r2SCAN+rVV10//rev-vdW-DF2 gives the reaction Ru(MeCp)2(g) + 6 N2H4(g) → Ru(s) + 12 HCN(g) + 13 H2(g) (remark: this method missed its lab check, putting depositions too far uphill) a reaction energy without zero-point or thermal corrections of 16.29 eV, a Gibbs reaction energy at 200 °C, all gases at 1 bar each of 0.48 eV, a Gibbs reaction energy at 300 °C, all gases at 1 bar each of -2.06 eV and a Gibbs reaction energy at 400 °C, all gases at 1 bar each of -4.64 eV. optB88-vdW//rev-vdW-DF2 gives the reaction MoBr4(g) + 1/2 Si2H6(g) → Mo(s) + SiBr4(g) + 3/2 H2(g) (remark: this method missed its lab check, putting depositions too far uphill) a reaction energy without zero-point or thermal corrections of -1.99 eV, a Gibbs reaction energy at 200 °C, all gases at 1 bar each of -2.30 eV, a Gibbs reaction energy at 300 °C, all gases at 1 bar each of -2.35 eV and a Gibbs reaction energy at 400 °C, all gases at 1 bar each of -2.40 eV. RPBE//rev-vdW-DF2 predicts that the reaction 7 Al(C2H5)3(g) + TiF4(g) → Al3Ti(s) + 4 Al(C2H5)2F(g) + 13 C2H4(g) + 13/2 H2(g) (remark: this method missed its lab check, putting depositions too far uphill) has a reaction energy without zero-point or thermal corrections of 8.68 eV, a Gibbs reaction energy at 200 °C, all gases at 1 bar each of -2.72 eV, a Gibbs reaction energy at 300 °C, all gases at 1 bar each of -4.72 eV and a Gibbs reaction energy at 400 °C, all gases at 1 bar each of -6.71 eV. RPBE//rev-vdW-DF2 predicts that the reaction Rh(MeCp)(chd)(g) → Rh(s) + cyclo[C(CH2)CHCHCHCH](g) + C6H6(g) + 3/2 H2(g) (chd: 1,3-cyclohexadiene) (remark: this method missed its lab check, putting depositions too far uphill) has a reaction energy without zero-point or thermal corrections of 0.84 eV, a Gibbs reaction energy at 200 °C, all gases at 1 bar each of -1.21 eV, a Gibbs reaction energy at 300 °C, all gases at 1 bar each of -1.56 eV and a Gibbs reaction energy at 400 °C, all gases at 1 bar each of -1.92 eV. optB88-vdW//rev-vdW-DF2 predicts that WSi2(s) formation via W(C6H6)2(g) + 2 SiH4(g) → WSi2(s) + 6 C2H2(g) + 4 H2(g) (remark: this method missed its lab check, putting depositions too far uphill) has a reaction energy without zero-point or thermal corrections of 10.46 eV, a Gibbs reaction energy at 200 °C, all gases at 1 bar each of 4.69 eV, a Gibbs reaction energy at 300 °C, all gases at 1 bar each of 3.62 eV and a Gibbs reaction energy at 400 °C, all gases at 1 bar each of 2.53 eV. rev-vdW-DF2 predicts that the reaction 1/2 [CoCl2]2(g) + 6 SiH3Cl(g) → CoSi2(s) + 4 SiCl2(g) + 9 H2(g) (remark: this method missed its lab check, putting depositions too far uphill) has a reaction energy without zero-point or thermal corrections of 1.23 eV, a Gibbs reaction energy at 200 °C, all gases at 1 bar each of -2.75 eV, a Gibbs reaction energy at 300 °C, all gases at 1 bar each of -3.48 eV and a Gibbs reaction energy at 400 °C, all gases at 1 bar each of -4.22 eV. r2SCAN+rVV10//rev-vdW-DF2 gives the reaction IrH(CO)4(g) + 4 O3(g) → Ir(s) + 4 CO2(g) + 1/2 H2(g) + 4 O2(g) (remark: this method missed its lab check, putting depositions too far uphill) a reaction energy without zero-point or thermal corrections of -17.35 eV, a Gibbs reaction energy at 200 °C, all gases at 1 bar each of -19.17 eV, a Gibbs reaction energy at 300 °C, all gases at 1 bar each of -19.57 eV and a Gibbs reaction energy at 400 °C, all gases at 1 bar each of -19.96 eV. r2SCAN+rVV10//rev-vdW-DF2 gives TiSi2(s) formation via TiCl4(g) + 2 Si2H6(g) → TiSi2(s) + 2 SiCl2(g) + 6 H2(g) (remark: this method missed its lab check, putting depositions too far uphill) a reaction energy without zero-point or thermal corrections of 2.93 eV, a Gibbs reaction energy at 200 °C, all gases at 1 bar each of -0.06 eV, a Gibbs reaction energy at 300 °C, all gases at 1 bar each of -0.61 eV and a Gibbs reaction energy at 400 °C, all gases at 1 bar each of -1.18 eV. rev-vdW-DF2 gives the reaction 2 Ru(acac)2(CO)2(g) + 9 SiH2Cl2(g) → Ru2Si3(s) + 6 SiCl2(g) + 6 C2H2(g) + 12 CO(g) + 14 H2(g) + 6 HCl(g) (acac: acetylacetonate) (remark: this method missed its lab check, putting depositions too far uphill) a reaction energy without zero-point or thermal corrections of 40.74 eV, a Gibbs reaction energy at 200 °C, all gases at 1 bar each of 14.54 eV, a Gibbs reaction energy at 300 °C, all gases at 1 bar each of 9.86 eV and a Gibbs reaction energy at 400 °C, all gases at 1 bar each of 5.17 eV. optB88-vdW//rev-vdW-DF2 gives the reaction 13/5 Al(CH3CH(CH2)CH3)3(g) + Ni(CH2CHCH2)Cp(g) → NiAl(s) + 8/5 AlCp(g) + 39/5 CH3C(CH2)CH3(g) + 49/10 H2(g) (remark: this method missed its lab check, putting depositions too far uphill) a reaction energy without zero-point or thermal corrections of 5.22 eV, a Gibbs reaction energy at 200 °C, all gases at 1 bar each of -3.47 eV, a Gibbs reaction energy at 300 °C, all gases at 1 bar each of -5.00 eV and a Gibbs reaction energy at 400 °C, all gases at 1 bar each of -6.53 eV. rev-vdW-DF2 predicts that the reaction 2 NiCp2(g) + SiH3CH3(g) → Ni2Si(s) + 4 CpH(g) + 1/2 C2H4(g) (remark: this method missed its lab check, putting depositions too far uphill) has a reaction energy without zero-point or thermal corrections of -2.72 eV, a Gibbs reaction energy at 200 °C, all gases at 1 bar each of -3.59 eV, a Gibbs reaction energy at 300 °C, all gases at 1 bar each of -3.80 eV and a Gibbs reaction energy at 400 °C, all gases at 1 bar each of -4.00 eV. RPBE//rev-vdW-DF2 predicts that the reaction 3 Rh(CH2CHCH2)(CO)2(g) + 4 SiH4(g) → Rh3Si4(s) + 3 CH3CHCH2(g) + 6 CO(g) + 13/2 H2(g) (remark: this method missed its lab check, putting depositions too far uphill) has a reaction energy without zero-point or thermal corrections of -2.56 eV, a Gibbs reaction energy at 200 °C, all gases at 1 bar each of -7.80 eV, a Gibbs reaction energy at 300 °C, all gases at 1 bar each of -8.83 eV and a Gibbs reaction energy at 400 °C, all gases at 1 bar each of -9.87 eV. optB88-vdW//rev-vdW-DF2 predicts that the reaction Mo(PF3)6(g) + 2 SiHCl3(g) + 2 H2(g) → MoSi2(s) + 6 PF3(g) + 6 HCl(g) (remark: this method missed its lab check, putting depositions too far uphill) has a reaction energy without zero-point or thermal corrections of 6.77 eV, a Gibbs reaction energy at 200 °C, all gases at 1 bar each of 1.09 eV, a Gibbs reaction energy at 300 °C, all gases at 1 bar each of 0.00 eV and a Gibbs reaction energy at 400 °C, all gases at 1 bar each of -1.07 eV. r2SCAN+rVV10//rev-vdW-DF2 gives the net ALD reaction TaF5(g) + 39/4 SiH2Cl2(g) → TaSi2(s) + 13/2 H2(g) + 13/2 SiHCl3(g) + 5/4 SiF4(g) (remark: this method missed its lab check, putting depositions too far uphill) a reaction energy without zero-point or thermal corrections of -3.37 eV, a Gibbs reaction energy at 200 °C, all gases at 1 bar each of -4.69 eV, a Gibbs reaction energy at 300 °C, all gases at 1 bar each of -4.91 eV and a Gibbs reaction energy at 400 °C, all gases at 1 bar each of -5.15 eV.